Simulation summary

- the gas-phase abstraction WH2Cp2 + CF3 → WHCp2 + CHF3: ωB97X-D3(BJ) activation entropy at 298 K and 1 bar (from separated reactants, doublet path) -152.9 J/(mol K), zero-point contribution to the activation enthalpy (from separated reactants, doublet path) -0.6 kJ/mol